gas-phase reaction CoCp(CO) + HOSiH2OSiH2OH → CoH(OSiH2OSiH2OH)Cp(CO), second reactant: a molecular model of a pair of neighbouring silanols; surface modeled: silica by r2SCAN-D4//ωB97X-D3(BJ) (remark: not checked against measurements; a proton relay through the neighboring OH wasn't searched, and can be far lower) → H(TS) − H(separated reactants) at 298 K on the singlet (S = 0) surface 26.0 kJ/mol
defect complex of an oxygen vacancy and an added hydrogen atom near the a-SiO$_2$/a-InGaZnO$_4$ heterointerface, 5.6 Å deep in a-SiO$_2$, measured from interface 1 by HSE06 hybrid DFT (remark: one site in one model; a metastable level; the passivant doesn't stay bonded at the defect; its depth differs with its charge; this method missed its lab check) → trap energy E$_T$ − E$_V$ for the +2/+1 transition, with respect to the a-InGaZnO$_4$ valence band 1.06 eV
gas-phase reaction SiH3N(C(CH3)(NCH(CH3)2))(CH(CH3)2) → SiH3N(C(CH3)(NCHCH3))(CH(CH3)2) + CH3 by ωB97M(2)//PBE0-D3(BJ) (remark: not checked against measurements) → reaction enthalpy at 298 K 327.2 kJ/mol
hexagonal GaN, gallium-site lithium, spin-1/2 defect with charge -1 in a roughly C_3v configuration by DD-PBE0 on HSE06 geometries → total spin-up minus spin-down population of the Ga atoms -0.02 electrons, total spin-up minus spin-down population of the Li atoms 0.02 electrons, total spin-up minus spin-down population of the N atoms 1.00 electrons
hydroxylated monoclinic ZrO$_2$ ($\bar{1}$11) surface with a bridging OH density of 4.5 nm⁻², reaction C4H12NOSi* + H* → C4H13NOSi at a full inhibitor layer of bis(dimethylamino)dimethylsilane (bound by SiMe2(NMe2)2 + H* → SiC4H12N* + C2H7N; 2.3 per nm²), A = 1.33 nm² per cell by transition-state theory on r2SCAN+rVV10 (remark: this method missed its lab check on layers' densities and losses) → common logarithm of k$_{des}$ in s⁻¹ for the volatile product at 250 °C 4.2
one Mn atom on free-standing graphene with a divacancy rebuilt as three pentagons and three heptagons, where it lands by r2SCAN+rVV10 (remark: this method missed its lab check) → d$_⊥$ from the sheet mid-plane 2.09 Å
wz-GaN with Sc on 50% of all cation sites, added plane by plane to adjacent (0001) layers, Ga$_{24}$Sc$_{24}$N$_{48}$ supercell, cell shape and volume relaxed to zero stress by GGA-PBEsol → cell parameter a 3.333 Å, c 5.300 Å
CH$_3$-functionalized a-SiO$_2$ with 4.1 Si-CH$_3$ sites per nm², C atom (in a molecule with no bond to the surface; bonded to H and 2 C; one of 5 alike) of intact adsorbed PhSH, adsorbed at a surface density of 0.69 × 10¹⁴ per cm² by HSE06 ΔSCF on r2SCAN+rVV10 geometries (remark: its lab check passed, but had no case like this; one small patch, and a learned potential made the glass) → C 1s core-electron binding energy (CEBE) from the adsorbate-free substrate's vacuum level on a scale anchored to one measured line 289.19 eV
hydroxyl-covered monoclinic HfO$_2$($\bar{1}$11) with OH densities of 2.3 nm⁻² (terminal) and 2.3 nm⁻² (bridging), F atom (bonded to Hf of the surface; accepting an H bond from O; one of 2 alike) of reacted F2 (split into 2 × F (on Hf)), adsorbed at a surface density of 0.76 × 10¹⁴ per cm² by PBEsol ΔSCF on r2SCAN+rVV10 geometries (remark: its lab check passed, but had no case like this; other products may be lower) → F 1s core-electron binding energy (CEBE) from the adsorbate-free substrate's vacuum level on a scale anchored to one measured line 689.25 eV
Ga-Zn-O in the amorphous phase (Ga:Zn at. ratio 2:1), H atom (neighbours Zn at 1.71 Å (which has 4 O), Ga at 1.91 Å (5 O); nearest O at 2.35 and 2.36 Å) with the most spin in its sphere at interstitial H (charge 0; as H on metal; nearest metals Zn at 1.7 Å, Ga at 1.9 Å, Ga at 2.6 Å, Zn at 2.8 Å and Ga at 3.4 Å) by HSE06 on r2SCAN geometries (remark: a learned potential made the glass; the structure isn't a minimum in HSE06; this form is never the stable one in HSE06) → isotropic part of the ¹H hyperfine tensor 990 MHz, principal ¹H hyperfine coupling constant of least magnitude 986 MHz, principal hyperfine parameter A$_{ii}$ of ¹H (second largest in magnitude) 990 MHz, ¹H HFCC (largest-magnitude principal component) 995 MHz
a-Si$_3$N$_4$ with 4.3 NH$_2$/nm² and 4.3 NH/nm², etch step (*N)3Si(NH2) + HF(g) → (*N)3SiF + NH3(g) (HF replacing NH2), Si site, reactant r(Si-N) = 1.72, 1.75, 1.77, 1.77 Å, rupture of the 1.72 Å bond, A$_{cell}$ = 1.16 nm² by transition-state theory on RPBE//r2SCAN+rVV10 (remark: r2SCAN+rVV10 missed its lab check on barriers; its edge-sharing tetrahedra may be unusually reactive; one patch of a glass that a learned potential made; one site of one small amorphous model; the surface is metastable, as it has a lower form) → log10 of the elementary-step rate per free surface site in s⁻¹ from the gas at p = 1 Torr and T = 250 °C -4.0, log10 of the elementary-step rate per free surface site in s⁻¹ from the gas at p = 1 Torr and T = 600 °C -1.6, base-10 logarithm of the first-order rate constant in s⁻¹ for reaction of the adsorbed reactant at 25 °C -8.5, base-10 logarithm of the first-order rate constant in s⁻¹ for reaction of the adsorbed reactant at 250 °C 0.4, base-10 logarithm of the first-order rate constant in s⁻¹ for reaction of the adsorbed reactant at 600 °C 5.1
bare Mo(110), C atom (bonded to 3 H and C; one of 3 alike) of intact adsorbed tBuCOOH, coverage 0.89 per nm² by r2SCAN ΔSCF on r2SCAN+rVV10 geometries (remark: not checked against measurements) → core-level C 1s binding-energy shift (relative to C bonded to 3 H and C in gaseous tBuCOOH, after adding the adsorbate-free surface's work function) -1.27 eV, initial-state part of the C 1s shift (relative to C bonded to 3 H and C in gaseous tBuCOOH, after adding the adsorbate-free surface's work function) 0.90 eV, final-state (screening) part of the C 1s shift (relative to C bonded to 3 H and C in gaseous tBuCOOH, after adding the adsorbate-free surface's work function) -2.17 eV
wurtzite-structure AlN with 8.33% of its cation sites occupied by Lu, (0001) growth plane, 0% biaxial strain, disorder represented by a single quasi-random Al$_{44}$Lu$_4$N$_{48}$ supercell by DFT-LDA (remark: not checked against measurements) → cell parameter a 3.140 Å, c 4.974 Å
the reaction Ni(cyclo[CCHCHCHCH])(NO)* → Ni(NO)* + cyclo[CCHCHCHCH]* on Ni(111) by r2SCAN+rVV10//rev-vdW-DF2 (remark: this method puts whole depositions too far uphill; a ligand is bound by another atom than usual) → reaction energy E$_{rxn}$, non-interacting separate adsorbates 1.11 eV
InGaZnO4 (space group P2/m), Fe on Ga's site, with its cations ordered, in its lowest form at each charge by HSE06 hybrid DFT (remark: the supercell may bias an open shell's anisotropy; not checked against measurements) → E$_f$(strained) − E$_f$(unstrained) for q = +1 at E$_F$ = E$_{VBM}$, hydrostatic ΔV/V$_0$ = -1.5% 9 meV, E$_f$(strained) − E$_f$(unstrained) for q = +1 at E$_F$ = E$_{VBM}$, hydrostatic ΔV/V$_0$ = +1.5% -10 meV, change in defect formation energy at -2% biaxial strain in the (001) plane for charge state +1, with the Fermi level at the VBM 6 meV, change in defect formation energy at +2% biaxial strain in the (001) plane for charge state +1, with the Fermi level at the VBM -15 meV, change in defect formation energy at -1% strain under uniaxial stress along [100], charge state +1, Fermi level at the VBM 15 meV, change in defect formation energy at +1% strain under uniaxial stress along [100], charge state +1, Fermi level at the VBM -16 meV
N on O's site in amorphous Ga2O3, at an O site originally bonded to Ga at 1.90 Å, Ga at 1.90 Å, Ga at 1.98 Å by r2SCAN meta-GGA (remark: a learned potential made the glass; not checked against measurements, and a related check on crystals missed; one site in one model) → reaction energy for filling the oxygen vacancy with ½N$_2$ (charge state 0 → -1, Fermi level at the CBM, negative if favorable) -1.25 eV, reaction energy for filling the oxygen vacancy with ½N$_2$ (charge state +2 → -1, Fermi level at the CBM, negative if favorable) -1.93 eV